Computed values

Calculations on the (11-20) surface of ScInAl (P-6m2) (9.3 Å film) with DFT (LDA) (remark: doubtful: it includes the strain energy of another functional's geometry) yield a γ_surf of 1.15 J m-2.
Calculations on the (100) surface of BaMg2O3 (Immm) (3.5 Å film) with MACE-MPA-0 (machine-learned potential) yield a γ_surf of 0.95 J m-2.
Calculations on the (100) surface of RuB2 (Pmmn) (5.7 Å film) with DFT-PBEsol yield a γ_surf of 2.88 J m-2.
Calculations on a (100)-oriented GaAu2MgBa surface (I-4m2, tetragonal) (4.4 Å slab) with vdW-DF-C09 (remark: doubtful: it includes the strain energy of another functional's geometry) yield a γ_surf of 1.10 J m-2.
With DFT-r2SCAN, we obtain for a (100)-oriented Y2Be2SiO7 surface (P-421m, tetragonal) (7.3 Å slab) a γ_surf of 1.41 J m-2.
Calculations on a (100)-oriented In3PAs2 surface (Imm2, orthorhombic) (6.4 Å slab) with DFT-PBEsol yield a γ_surf of 0.62 J m-2.
With DFT-r2SCAN, we obtain for a (100)-oriented NiCo3 surface (Pmmn, orthorhombic) (6.0 Å slab) (remark: doubtful: it includes the strain energy of another functional's geometry) a γ_surf of 2.25 J m-2.
With DFT-r2SCAN, we obtain for a (110)-oriented CuScSrTe3 surface (Cmcm, orthorhombic) (8.0 Å slab) a γ_surf of 0.51 J m-2.
With MACE-MPA-0 (machine-learned potential), we obtain for a (010)-oriented monoclinic terbium niobate surface (5.5 Å slab) a γ_surf of 1.01 J m-2.
Calculations on a (100)-oriented Ga3In2Sb5 surface (I-4m2, tetragonal) (6.7 Å slab) with DFT-r2SCAN yield a γ_surf of 0.53 J m-2.
With DFT (LDA), we obtain for the (101) surface of PdSn4 (P4/nbm) (8.5 Å film) (remark: doubtful: it includes the strain energy of another functional's geometry) a γ_surf of 0.68 J m-2.
Calculations on a (10-10)-oriented Sn2Al3PtCa3 surface (P-62m, hexagonal) (18.8 Å slab) with HISS+SOC (remark: doubtful: it includes the strain energy of another functional's geometry) yield a γ_surf of 0.93 J m-2.